Calculated properties

r2SCAN+U and PBEsol+U predicts that CaNi2Fe(PO4)3 [Imma, no. 74] has an ε_inf of 3.63, a phonon contribution to the static permittivity of 6.86, a refractive index (RI) of 1.90, a n_max − n_min of 0.053, a R (below Eg) of 0.097 and a clamped-ion polarisability of 24.3 Å³ per formula unit.

HSE06 gives Mo2TeSe3 [P3m1, no. 156] an ε_inf of 13.4, a refractive index (RI) of 3.66, a n_max − n_min of 1.444, a R (below Eg) of 0.326 and a clamped-ion polarisability of 25.1 Å³ per formula unit.